Q: What does WC give for TiTaWAl (P4mm)?
A: The calculated E<sub>g</sub> is 0.00 eV.

Q: What does r²SCAN+rVV10 give for trigonal SnPbGe<sub>2</sub>Te<sub>6</sub> (P312, trigonal) (+1% biaxial strain in the (0001) plane) (remark: without LO-TO splitting)?
A: The ω<sub>max</sub>(Γ) is 272 cm^-1.